Simulation summary

| Crystal | Symmetry | Case | Functional | Remark | Defect formation energy E^f for a mid-gap Fermi level [eV] |
|---|---|---|---|---|---|
| KCu4AsS4 | P21 | interstitial H, in the growth that favours it most | r2SCAN with HSE06 band edges | - | 1.60 |
| chalcopyrite CuBS2 | - | holmium dopant on a copper site, optimal growth conditions for forming the defect | r2SCAN with HSE06 band edges | further charges may be stable | 4.96 |
| La2GaN3 | C2/c | La on Ga's site, in equilibrium with the phases into which the crystal would decompose | r2SCAN with HSE06 band edges | - | 2.85 |
| KAgO | I4/mmm | Cd_Ag, under the most favorable growth conditions for the defect | r2SCAN with HSE06 band edges | - | 1.09 |